DFT results

RPBE predicts that an APB with fault vector 1/2[1 -1 1] lying on (2 3 1) in ScAl of the CsCl type (remark: not checked against measurements) has an APB energy of 0.320 J/m².